Calculated properties

harmonic transition-state theory on RPBE//rev-vdW-DF2 run on CHC(C)OH* → CHC(C)O* + H* on Ir(100) finished: log10 k_f(200 °C) in s⁻¹ = 0.0, log10 k_f(300 °C) in s⁻¹ = 2.3, log10 k_f(400 °C) in s⁻¹ = 3.9, log10 of the reverse rate constant in s⁻¹ at 300 °C, per site at unit coverages = -0.3